## bare W(110) slab, recoil ejection of W from the surface, outermost W atom (10 W–W bonds to the surface) given a recoil energy of 11.18 eV along the outward normal, 0.85 nm² cell, 0 K, single trajectory
r2SCAN molecular dynamics results
maximum force opposing ejection of the W atom: 3.94 eV/Å
upward displacement of the W atom at maximum force: 1.61 angstrom
polar emission angle as the W comes clear of the surface: 0 °
E_∥ of W as it clears the surface: 0.00 eV
slab kinetic energy as the W atom clears the surface: 0.26 eV
maximum slab-atom displacement d_max as the W clears the surface: 0.14 angstrom